At the DFT-PBE level, Ta2GeSi3 (#5) shows a DOS within ~0.2 eV of E_F of 0.328 states/eV per atom.